## CuAuSn (I4/mmm, tetragonal), neutral Au monovacancy (V_Au), 30-atom cell, chemical potentials of the pure elements
PET-MAD-S 1.6 (machine-learned potential) results
formation energy: 0.81 eV

## TaNbO5 (Pmn21), P substituting for O (next to 2 Nb and 1 Ta), 1 in 20
DFT-PBE results
substitutional energy: 6.25 eV

## Ga2AlAs2Sb (I-4m2, tetragonal)
PET-OMat-S+D3(BJ) (machine-learned potential) results
Hill-averaged shear modulus G_H: 34.61 GPa
isotropic Young's modulus in the Voigt–Reuss–Hill (VRH) scheme: 87.56 GPa
elastic modulus C11: 115.3 GPa
elastic modulus C12: 26.37 GPa
elastic modulus C13: 46.77 GPa
elastic modulus C33: 88.83 GPa

## Al3AsP2O12 (C2, monoclinic)
revPBE+D3(BJ) results
remark: doubtful
directional harmonic mean hole mass ⟨1/m_h*⟩⁻¹: 7.644 mₑ